crystal  space group  system  method  relative enthalpy ΔH (vs. NiAs-type) [meV/atom]
PbGe  P6<sub>3</sub>mc  pressure: 4.5 GPa  DFT (r2SCAN)  61.16